Calculated properties

compound & symmetry & theory & result \\
\hline
orthorhombic Rb2AgCrS4 (rubidium silver chromium sulfide) & Fddd, #70 & r2SCAN+rVV10 & Cr–S nearest-neighbor distance 2.15 angstrom; Ag–S nearest-neighbor distance 2.50 angstrom; Rb–S nearest-neighbor distance 3.33 angstrom \\
trigonal RbKNbCl6 (rubidium potassium niobium chloride) & P-31c, #163 & r2SCAN+rVV10 & Nb–Cl nearest-neighbor distance 2.43 angstrom; K–Cl nearest-neighbor distance 3.11 angstrom; Rb–Cl nearest-neighbor distance 3.23 angstrom \\
SrC6 & P63/mmc & r2SCAN meta-GGA & smallest carbon–carbon separation d_min 1.44 angstrom; Sr–C nearest-neighbor distance 2.85 angstrom \\
MgAgAs-type LuAuSn & - & r2SCAN meta-GGA & Au–Sn nearest-neighbor distance 2.86 angstrom; Lu–Au nearest-neighbor distance 2.86 angstrom \\